## YSc3O6 (Pmn21, orthorhombic)
DFT-LDA results
remark: doubtful: it includes the strain energy of another functional's geometry
energy of mixing from Sc2O3 and Y2O3 in the Pnma structure: 59.25 meV/atom

## Y7ScO12 (Pm, monoclinic)
DFT-LDA results
remark: doubtful: it includes the strain energy of another functional's geometry
energy of mixing from Sc2O3 and Y2O3 in the Pnma structure: 29.10 meV/atom